[r²SCAN+U+rVV10] Br9HgMn2Rb3 in P-3m1, #164: largest spin moment within a sphere = 4.50 μB